{"compound": "Zn₇Se₆Te", "space_group": "Imm2", "method": "PET-OMAD-S (machine-learned potential)", "bulk modulus [GPa]": 60}
{"compound": "KGaSi", "space_group": "P6₃/mmc", "method": "PET-MAD-S 1.6 (machine-learned potential)", "bulk modulus [GPa]": 36}
{"compound": "La3EuPo4", "space_group": "Pm-3m", "method": "GGA-PBEsol", "bulk modulus [GPa]": 50}
{"compound": "ordered Ba₀.₅Sr₀.₅MgSi₀.₅Ge₀.₅", "space_group": "Imm2", "method": "PET-OMat-S (machine-learned potential)", "bulk modulus [GPa]": 35}
{"compound": "MgYZn₂Al", "space_group": "I-4m2", "method": "GGA-PBEsol", "bulk modulus [GPa]": 73}
{"compound": "B2NP", "space_group": "I-42d", "method": "PET-MAD-S 1.6 (machine-learned potential)", "bulk modulus [GPa]": 238}
{"compound": "BaBi₂S₃O₃", "space_group": "Cm", "method": "SevenNet-0 (machine-learned potential)", "bulk modulus [GPa]": 46}
{"compound": "CdHgTe2", "space_group": "I-42d", "method": "GGA-PBEsol", "bulk modulus [GPa]": 42}